First-principles data

Compound	Space group	Case	Method	Remark	Result
Os	P63/mmc	Cu on Os's site at the I2 stacking fault on (0001)	r2SCAN	not checked against measurements; the reference site may not be converged	segregation energy at the site closest to the fault plane (negative = bound) -0.449 eV
Ru (ruthenium)	Fm-3m, cubic	Cd on Ru's site at the coherent twin boundary on (111)	r2SCAN	not checked against measurements; the reference site may not be converged	segregation energy at the site closest to the fault plane (negative = bound) 0.397 eV; minimum segregation energy among sites near the fault, negative if attractive -0.093 eV